Calculated properties

r2SCAN meta-GGA run on Ag1 S4 Ti1 Zr1 (Imm2) finished: field gradient Vzz (Zr) = -2.04 ×10²¹ V/m², field gradient's asymmetry (Zr) = 0.18, quadrupole coupling size (Zr) = 8.68 MHz, highest NQR line (Zr) = 2.59 MHz, field gradient Vzz (Ti) = 2.71 ×10²¹ V/m², field gradient's asymmetry (Ti) = 0.59